Compound; Case; Method; Result
the reactant complex of the gas-phase protolysis InF3 + (CH3)2NNH2 → In(CH3N(CH3)NH)F2 + HF; singlet; ωB97X-D3(BJ); "H–F distance (bond formed in the reaction) 2.19 Å; Mayer bond order of the new H–F bond made by the reaction 0.04"
the transition state of the gas-phase protolysis MoO2F2 + CH3CH(CH3)OH → MoO2(CH3CH(CH3)O)F + HF; singlet path; ωB97X-D3(BJ); "r(H–F) for the bond being formed 1.11 Å; H–F Mayer bond order (forming bond) 0.54"
pre-reactive complex for the protonolysis reaction In(OH)2F + H2O → In(OH)3 + HF in the gas phase; S = 0; ωB97X-D3(BJ); "H–F distance (bond formed in the reaction) 2.41 Å; Mayer bond order of the new H–F bond made by the reaction 0.02"